Within r²SCAN, an unsupported (111) film with a thickness of 0.62 nm, made of NiSi2 in Fm-3m (6-atomic-layer slab, Si-terminated on both sides, unrelaxed spacing of 0.78 Å to the subsurface Ni layer, ordered Cl adlayer of 8 atoms/nm² on the top surface) (remark: not checked against measurements) is found to have a chlorine adsorption energy ΔE_ads per adatom (referenced to ½ Cl2, negative if favorable, without zero-point correction) of -2.01 eV.

Within r²SCAN, an unsupported (110) film with a thickness of 1.21 nm, made of NiAl in Pm-3m (thickness: 6 atomic layers, adsorbate: Cl (ordered, top side only), coverage: 8.6 atoms/nm²) (remark: not checked against measurements; the adsorbed atoms are so close that they probably repel and overlap) is found to have a chlorine adsorption energy ΔE_ads per adatom (referenced to ½ Cl2, negative if favorable, without zero-point correction) of -1.74 eV.